LaYIr$_{4}$ in F$\bar{4}$3m by DFT (r2SCAN) -> free-carrier plasma frequency 2.28 eV, r.m.s. Fermi speed 3.03 ×10⁵ m/s, ρλ 31.8 ×10⁻¹⁶ Ω m²
NiRu$_{4}$Ir$_{5}$ in P4/mmm by DFT (r2SCAN) -> free-carrier plasma frequency 7.38 eV, r.m.s. Fermi speed 5.36 ×10⁵ m/s, ρλ 5.30 ×10⁻¹⁶ Ω m², ω$_{p}$,min 5.53 eV, maximum plasma energy ħω_p 8.15 eV, product of resistivity and electron mean free path along the most favourable axis 4.36 ×10⁻¹⁶ Ω m²
La$_{2}$Rh$_{2}$Si in C2/c by DFT (r2SCAN) -> free-carrier plasma frequency 2.49 eV, r.m.s. Fermi speed 2.79 ×10⁵ m/s, ρλ 24.4 ×10⁻¹⁶ Ω m², ω$_{p}$,min 2.18 eV, maximum plasma energy ħω_p 3.00 eV, product of resistivity and electron mean free path along the most favourable axis 18.0 ×10⁻¹⁶ Ω m²
Ca$_{2}$Ag$_{5}$Au$_{4}$ in Fmmm by DFT (r2SCAN) -> free-carrier plasma frequency 5.10 eV, r.m.s. Fermi speed 8.43 ×10⁵ m/s, ρλ 16.8 ×10⁻¹⁶ Ω m², ω$_{p}$,min 4.36 eV, maximum plasma energy ħω_p 5.99 eV, product of resistivity and electron mean free path along the most favourable axis 12.5 ×10⁻¹⁶ Ω m²
Mg8AuGa2 in C2/m by DFT (r2SCAN) -> free-carrier plasma frequency 5.19 eV, r.m.s. Fermi speed 8.18 ×10⁵ m/s, ρλ 15.7 ×10⁻¹⁶ Ω m², ω$_{p}$,min 5.04 eV, maximum plasma energy ħω_p 5.45 eV, product of resistivity and electron mean free path along the most favourable axis 14.6 ×10⁻¹⁶ Ω m²
NiAl2Si in Pnma by DFT (r2SCAN) -> free-carrier plasma frequency 4.77 eV, r.m.s. Fermi speed 7.24 ×10⁵ m/s, ρλ 16.8 ×10⁻¹⁶ Ω m², ω$_{p}$,min 4.20 eV, maximum plasma energy ħω_p 5.70 eV, product of resistivity and electron mean free path along the most favourable axis 12.5 ×10⁻¹⁶ Ω m²
D022 ZrAl$_{3}$ in I4/mmm by DFT (r2SCAN) -> free-carrier plasma frequency 4.76 eV, r.m.s. Fermi speed 6.95 ×10⁵ m/s, ρλ 15.7 ×10⁻¹⁶ Ω m², ω$_{p}$,min 4.51 eV, maximum plasma energy ħω_p 4.88 eV, product of resistivity and electron mean free path along the most favourable axis 15.4 ×10⁻¹⁶ Ω m²
W$_{7}$Mo$_{4}$Cr in P1 by DFT (r2SCAN) -> free-carrier plasma frequency 5.12 eV, r.m.s. Fermi speed 5.75 ×10⁵ m/s, ρλ 11.7 ×10⁻¹⁶ Ω m², ω$_{p}$,min 4.81 eV, maximum plasma energy ħω_p 5.40 eV, product of resistivity and electron mean free path along the most favourable axis 10.7 ×10⁻¹⁶ Ω m²
Mg$_{2}$RhPt$_{9}$ in P4/mmm by DFT (r2SCAN) -> free-carrier plasma frequency 3.70 eV, r.m.s. Fermi speed 2.99 ×10⁵ m/s, ρλ 11.9 ×10⁻¹⁶ Ω m², ω$_{p}$,min 2.52 eV, maximum plasma energy ħω_p 4.17 eV, product of resistivity and electron mean free path along the most favourable axis 9.64 ×10⁻¹⁶ Ω m²
Hf3Ni2Pd2P4 in Pm by DFT (r2SCAN) -> free-carrier plasma frequency 1.06 eV, r.m.s. Fermi speed 2.30 ×10⁵ m/s, ρλ 117 ×10⁻¹⁶ Ω m², ω$_{p}$,min 0.82 eV, maximum plasma energy ħω_p 1.23 eV, product of resistivity and electron mean free path along the most favourable axis 94.6 ×10⁻¹⁶ Ω m²
Ti$_{2}$IrGa$_{3}$ in P6$_{3}$/mmc by DFT (r2SCAN) -> free-carrier plasma frequency 2.34 eV, r.m.s. Fermi speed 2.66 ×10⁵ m/s, ρλ 25.6 ×10⁻¹⁶ Ω m², ω$_{p}$,min 2.00 eV, maximum plasma energy ħω_p 2.91 eV, product of resistivity and electron mean free path along the most favourable axis 19.6 ×10⁻¹⁶ Ω m²
Sr2CoRu3Si4 in P-4m2 by DFT (r2SCAN) -> free-carrier plasma frequency 3.26 eV, r.m.s. Fermi speed 3.46 ×10⁵ m/s, ρλ 18.2 ×10⁻¹⁶ Ω m², ω$_{p}$,min 3.04 eV, maximum plasma energy ħω_p 3.66 eV, product of resistivity and electron mean free path along the most favourable axis 15.0 ×10⁻¹⁶ Ω m²
CaNi$_{2}$In$_{2}$ in C2/m by DFT (r2SCAN) -> free-carrier plasma frequency 4.21 eV, r.m.s. Fermi speed 4.88 ×10⁵ m/s, ρλ 14.7 ×10⁻¹⁶ Ω m², ω$_{p}$,min 3.08 eV, maximum plasma energy ħω_p 4.86 eV, product of resistivity and electron mean free path along the most favourable axis 11.8 ×10⁻¹⁶ Ω m²
ScSb$_{2}$ in Pnma by DFT (r2SCAN) -> free-carrier plasma frequency 3.44 eV, r.m.s. Fermi speed 4.85 ×10⁵ m/s, ρλ 21.2 ×10⁻¹⁶ Ω m², ω$_{p}$,min 2.31 eV, maximum plasma energy ħω_p 4.07 eV, product of resistivity and electron mean free path along the most favourable axis 15.4 ×10⁻¹⁶ Ω m²
NpAgSb$_{2}$ in P4/nmm by DFT (r2SCAN) -> free-carrier plasma frequency 2.93 eV, r.m.s. Fermi speed 6.95 ×10⁵ m/s, ρλ 43.8 ×10⁻¹⁶ Ω m², ω$_{p}$,min 0.76 eV, maximum plasma energy ħω_p 3.54 eV, product of resistivity and electron mean free path along the most favourable axis 30.2 ×10⁻¹⁶ Ω m²
Fe$_{12}$Ge$_{3}$As$_{2}$ in R32 by DFT (r2SCAN) -> free-carrier plasma frequency 2.62 eV, r.m.s. Fermi speed 2.36 ×10⁵ m/s, ρλ 22.2 ×10⁻¹⁶ Ω m², ω$_{p}$,min 2.52 eV, maximum plasma energy ħω_p 2.66 eV, product of resistivity and electron mean free path along the most favourable axis 21.8 ×10⁻¹⁶ Ω m²
MgHfAuIn in P4mm by DFT (r2SCAN) -> free-carrier plasma frequency 4.71 eV, r.m.s. Fermi speed 5.96 ×10⁵ m/s, ρλ 14.1 ×10⁻¹⁶ Ω m², ω$_{p}$,min 4.53 eV, maximum plasma energy ħω_p 5.06 eV, product of resistivity and electron mean free path along the most favourable axis 13.9 ×10⁻¹⁶ Ω m²
Nb$_{2}$InC MAX phase by DFT (r2SCAN) -> free-carrier plasma frequency 4.19 eV, r.m.s. Fermi speed 4.99 ×10⁵ m/s, ρλ 15.0 ×10⁻¹⁶ Ω m², ω$_{p}$,min 3.04 eV, maximum plasma energy ħω_p 4.66 eV, product of resistivity and electron mean free path along the most favourable axis 12.7 ×10⁻¹⁶ Ω m²
ordered Mg$_{2}$PdIn$_{0.5}$Al$_{0.5}$ in P$\bar{6}$m2 by DFT (r2SCAN) -> free-carrier plasma frequency 6.04 eV, r.m.s. Fermi speed 9.12 ×10⁵ m/s, ρλ 13.1 ×10⁻¹⁶ Ω m², ω$_{p}$,min 4.35 eV, maximum plasma energy ħω_p 6.73 eV, product of resistivity and electron mean free path along the most favourable axis 11.1 ×10⁻¹⁶ Ω m²
Ba$_{3}$Zn$_{2}$Ga$_{4}$ in P$\bar{6}$m2 by DFT (r2SCAN) -> free-carrier plasma frequency 3.39 eV, r.m.s. Fermi speed 5.43 ×10⁵ m/s, ρλ 26.4 ×10⁻¹⁶ Ω m², ω$_{p}$,min 0.90 eV, maximum plasma energy ħω_p 4.10 eV, product of resistivity and electron mean free path along the most favourable axis 18.3 ×10⁻¹⁶ Ω m²
Ta5Mo4Zn in P4/mmm by DFT (r2SCAN) -> free-carrier plasma frequency 5.12 eV, r.m.s. Fermi speed 5.47 ×10⁵ m/s, ρλ 11.2 ×10⁻¹⁶ Ω m², ω$_{p}$,min 3.37 eV, maximum plasma energy ħω_p 5.79 eV, product of resistivity and electron mean free path along the most favourable axis 8.79 ×10⁻¹⁶ Ω m²
Ba$_{5}$P$_{2}$ in C2/c by r2SCAN+rVV10 -> free-carrier plasma frequency 1.05 eV, r.m.s. Fermi speed 1.76 ×10⁵ m/s, ρλ 85.8 ×10⁻¹⁶ Ω m², ω$_{p}$,min 0.85 eV, maximum plasma energy ħω_p 1.28 eV, product of resistivity and electron mean free path along the most favourable axis 63.4 ×10⁻¹⁶ Ω m²
La$_{4}$RhPTe$_{2}$ in P2/m by r2SCAN+rVV10 -> free-carrier plasma frequency 2.08 eV, r.m.s. Fermi speed 2.47 ×10⁵ m/s, ρλ 30.2 ×10⁻¹⁶ Ω m², ω$_{p}$,min 1.48 eV, maximum plasma energy ħω_p 2.51 eV, product of resistivity and electron mean free path along the most favourable axis 21.1 ×10⁻¹⁶ Ω m²
Ba$_{8}$Pt$_{3}$Ag in R$\bar{3}$m by r2SCAN+rVV10 -> free-carrier plasma frequency 2.45 eV, r.m.s. Fermi speed 3.84 ×10⁵ m/s, ρλ 34.1 ×10⁻¹⁶ Ω m², current spin polarization -1 %